Simulation summary

- Ba₂Co₂O₅ (C2/c): PBE+U magnetic moment 0.0 μB/atom
- CuMgGa₄S₈ (P1): GGA-PBEsol (remark: the magnetic order is undecided) magnetic moment 0.0 μB/atom
- RuReCl₆ (R3): r2SCAN+rVV10 magnetic moment 0.0 μB/atom
- NaFe₂F₆ (P1): r2SCAN+U (remark: the magnetic order is undecided) magnetic moment 1.0 μB/atom
- La₂HfO₅ (C2/c): GGA-PBE magnetic moment 0.0 μB/atom
- LiZrPdTl (F4̄3m): r2SCAN+rVV10 magnetic moment 0.0 μB/atom
- Nb₃C₂N (P6₃/mcm): r²SCAN magnetic moment 0.0 μB/atom
- YAuSn (R3m): LDA magnetic moment 0.0 μB/atom
- Cs₂MoO₄ (Fddd): GGA-PBE magnetic moment 0.0 μB/atom
- MnCoRhIr (P4/mmm): r²SCAN magnetic moment 0.1 μB/atom
- Cs₃CrCl₅ (I4/mcm): GGA-PBE magnetic moment 0.0 μB/atom
- Rb₃Mo₂Br₉ (R3m): r2SCAN+rVV10 magnetic moment 0.0 μB/atom
- MnFe2N3 (Cmc21): r²SCAN magnetic moment 0.0 μB/atom
- YNiGa (P6̄2m): r²SCAN magnetic moment 0.0 μB/atom
- Cu2GaAlS4 (P-4m2): r²SCAN magnetic moment 0.0 μB/atom
- Tl2TeBr6 (Fm-3m): r2SCAN+rVV10 magnetic moment 0.0 μB/atom
- PdSeS (Pca2₁): r²SCAN magnetic moment 0.0 μB/atom
- PbSe (R3̄c): r2SCAN+rVV10 magnetic moment 0.0 μB/atom
- U₉B₂N₉ (Cmmm): r²SCAN magnetic moment 0.0 μB/atom
- LuMn5Bi6 (R-3): r²SCAN magnetic moment 1.7 μB/atom
- RbMnCrF6 (Imma): GGA-PBE magnetic moment 0.0 μB/atom
- LiZn(CO₃)(OH) (Pmn2₁): HSE magnetic moment 0.0 μB/atom
- Ba₂NF (I4₁/amd): r²SCAN magnetic moment 0.0 μB/atom
- Rb3As (Fm-3m): r2SCAN+rVV10 magnetic moment 0.0 μB/atom